Crystal	Space group	Functional	Remark	E$_f$ [eV/atom]
InAl$_7$N$_4$P$_4$	Cm, no. 8	PET-MAD-S 1.6 (machine-learned potential)	-	-0.8
Ba2SbVO6	Pm	DFT-PBE	doubtful: it includes the strain energy of another functional's geometry	-2.3
Bi$_5$Si$_3$	Pm$\bar{3}$m, no. 221	MS2	doubtful: it includes the strain energy of another functional's geometry	0.5
W$_3$MoSe$_8$	Pm, no. 6	DFT (r2SCAN)	doubtful: it includes the strain energy of another functional's geometry	-0.5